Computed values

trigonal NiBr2 (P-3m1), started as octahedral (1T) / rev-vdW-DF2 / formation enthalpy -0.60 eV/atom; vs experimental value: formation enthalpy = -212 kJ/mol (CdI2 type)
orthorhombic Pb3CdS4 (Pmmm) / SevenNet-0 (machine-learned potential) / G_VRH 23.22 GPa / Young's modulus (Voigt–Reuss–Hill average) 60.99 GPa / νH 0.313 / longitudinal sound velocity vl (polycrystalline) 3.490 km/s / polycrystalline transverse sound velocity 1.819 km/s / Debye temperature ΘD from the average sound velocity 205.9 K